hydroxylated α-cristobalite SiO₂(101) (single silanols, 4.9 OH/nm²), reaction O-H* + Ti(OtBu)4 → O-Ti(OtBu)3* + tBuOH (first ligand exchange), 1.63 nm² supercell
functional: transition-state theory on HSE06-D3(BJ)//r2SCAN+rVV10 with a ωB97M-V cluster correction
remark: r2SCAN+rVV10 missed its lab check on barriers
log10 of the rate constant of crossing the barrier in s⁻¹ (from the adsorbed state, 100 °C): 6.4
log10 of the rate constant of crossing the barrier in s⁻¹ (from the adsorbed state, 200 °C): 7.7
log10 of the rate constant of crossing the barrier in s⁻¹ (from the adsorbed state, 300 °C): 8.6
log10 of the rate constant of crossing the barrier in s⁻¹ (from the adsorbed state, 400 °C): 9.2

amorphous oxide of Ga and Zn in the atomic ratio 5:1, Ga atom (bonded to 4 O; 3.01 Å from the defect) at an O vacancy holding one H (charge +1; as H on metal; the missing O was bonded to 3 Ga; nearest metals Ga at 1.6 Å, Ga at 1.9 Å, Ga at 3.0 Å, Ga at 3.2 Å and Ga at 3.6 Å)
functional: LAK on r2SCAN geometries
remark: such values missed their lab check; a learned potential made the glass; includes a lasting rearrangement of the glass
quadrupole coupling C_Q of ⁷¹Ga: 14.9 MHz

Si(111) terminated with one F per outermost Si atom, etch step (*Si)SiF3 + Cl(g) → *Si• + SiClF3(g) (Cl• breaking the last Si-Si back bond; once the site has reacted with 2 F2), 1.15 nm² surface cell
functional: transition-state theory on rev-vdW-DF2//r2SCAN+rVV10
remark: r2SCAN+rVV10 missed its lab check on barriers; an adsorbed atom starts beneath the surface; semilocal DFT tends to lower or remove radicals' barriers
log10 of the rate constant of crossing the barrier in s⁻¹ (from the adsorbed state, 25 °C): 11.3
log10 of the rate constant of crossing the barrier in s⁻¹ (from the adsorbed state, 250 °C): 11.6

B-Nb₂O₅ [C2/c], As_O defect, occupying 8f with 2 Nb neighbours at an average 1.94 Å
functional: r2SCAN
Bader charge of the As atom (defect charge +7): 2.93 e

polar orthorhombic (Pca21) HfO2 with Sr on 6.25% of the cation sites and compensating vacancies on 3.12% of the O sites, (111) film at 0% biaxial strain, one quasi-random Hf30Sr2O62 cell, uniform polarization reversal with the polar and spacer layers swapping roles
functional: r2SCAN+rVV10
remark: this method missed its lab check; real films switch at far lower fields
intrinsic coercive field from the path's steepest slope (forward): 8.2 MV/cm
intrinsic coercive field from the path's steepest slope (backward): 4.1 MV/cm

diamond(100)-(2×1), with one H on each dimer atom, after replacing 1.0 H per nm² by F, 1.01 nm² surface cell
functional: RPBE//r2SCAN+rVV10
remark: r2SCAN+rVV10 missed its lab check on level shifts
shift of the vacuum level from the unmodified surface (against the potential deep in the slab): 0.29 eV

amorphous oxide of In and Ga in the atomic ratio 2:1, O atom (bonded to 2 In and 1 Ga at 1.91 to 2.20 Å), undefected host, quenched structure no. 3
functional: HSE06 on r2SCAN geometries
remark: such values missed their lab check; a learned potential made the glass
quadrupole coupling C_Q of ¹⁷O: 4.18 MHz

gas-phase dissociative electron attachment e⁻ + LaCl3(PMe3) → LaCl2(PMe3)⁻ + Cl
functional: r2SCAN-D4//ωB97X-D3(BJ)
remark: not checked against measurements; a ground state's spin is unsure
thermochemical threshold energy at 0 K: 4.79 eV

shorted MIM capacitor with a wurtzite Al₀.₆₇Sc₀.₃₃N(0001) dielectric and Mo(110) electrodes, 8 cation planes thick, ordered alloy with zigzag chains of the rarer cation, bcc Mo strained to fit the film, single domain, with In in place of all the outermost cations at its top interface, polarized toward the top interface, at the interface that the polarization points toward
functional: r2SCAN+rVV10
remark: not checked against measurements; an interface reacted; the film reconstructed here
areal density of contacts from the film's N to the electrode's Mo: 10.9 per nm²
shortest length of contacts from the film's N to the electrode's Mo: 2.01 Å
mean length of contacts from the film's N to the electrode's Mo: 2.06 Å
areal density of contacts from the film's In to the electrode's Mo: 19.3 per nm²
shortest length of contacts from the film's In to the electrode's Mo: 2.80 Å
mean length of contacts from the film's In to the electrode's Mo: 3.09 Å

conversion of adsorbed Al(CH₃)₂Cl and adsorbed Ti(CH₃)Cl₃ into adsorbed Al(CH₃)₂Cl₂ and adsorbed Ti(CH₃)Cl₂ on Al-terminated Al₃Ti(110)
functional: harmonic transition-state theory on RPBE//rev-vdW-DF2
remark: an adsorbate has partly split; further bonds break past the saddle
log10 of the forward rate constant in s⁻¹ (200 °C, per site at unit coverages): 3.1
log10 of the forward rate constant in s⁻¹ (300 °C, per site at unit coverages): 4.7
log10 of the forward rate constant in s⁻¹ (400 °C, per site at unit coverages): 5.9

reaction Rh(CH2CHCHCH2)(Cp)* → Rh(CH2CHCCH2)(Cp)* + H* on Rh(111) precovered with 1.9 (Cp) per nm², surface cell area 1.57 nm²
functional: harmonic transition-state theory on rev-vdW-DF2
remark: this method missed its lab check on clean surfaces' barriers; DFT didn't follow the whole path; may be too fast, as any rise to the separated fragments isn't counted
log10 of the reaction probability per collision from the gas (300 °C, if the layer doesn't block it): 0.0

zinc-blende ZnS(110) at one H₂S per top Zn, of which 1/3 have split into SH and H, Zn atom (in C2H5Zn; bonded to C, and to 3 S of the surface) of the adsorbed product of the step S-H* + ZnEt2 → S-ZnEt* + C2H6, θ = 0.82 nm⁻²
functional: HSE06 ΔSCF on r2SCAN+rVV10 geometries
remark: not checked against measurements; the surface is metastable, as it has a lower form; the product may have lower forms
core-level Zn 2p3/2 binding-energy shift (relative to Zn bonded to 2 C in gaseous ZnEt2): -2.49 eV

ZrN [Fm-3m], interstitial B, B takes a site of N and pushes that atom out, under 1 bar each of B2H6 and H2, if no compound forms
functional: RPBE on rescaled r2SCAN geometries
remark: not checked against measurements
log10 of the solubility in B atoms per host atom (100 °C): -39.9
log10 of the solubility in B atoms per host atom (400 °C): -19.6
log10 of the solubility in B atoms per host atom (800 °C): -10.1

hydroxylated monoclinic ZrO₂(1̄11) surface (4.5 bridging OH/nm²), O atom (in OS; bonded to S, and to Zr of the surface) of reacted SOCl2 (split into OS (on O and Zr), HCl (with H from the slab, on Zr) and Cl (on Zr)), θ = 0.75 nm⁻²
functional: PBEsol ΔSCF on r2SCAN+rVV10 geometries
remark: its lab check passed, but had no case like this; other products may be lower
core-level O 1s binding energy (from the vacuum level of the adsorbate-free surface, calibrated to one measured line): 536.65 eV
core-level O 1s binding-energy shift (relative to the substrate's own line): 1.82 eV

MgZn3Se4 [P-43m], As on Se's site, an ordered alloy
functional: r2SCAN with HSE06 band edges
remark: such peaks were too low in GaN; this method missed its lab check on levels
emission peak if radiative (electron capture at charge 0): 1.29 eV

aqueous [Mg(C2HO4)(H2O)4]⁺, octahedral, singlet, ligand bound by 2 carboxyl O, protonated at carboxyl O; ligand, in any protonation state: oxalate
functional: ωB97M-V/SMD//B3LYP-D4 with 12 explicit outer waters
total intrinsic atomic orbital charge on the outer waters: 0.43 e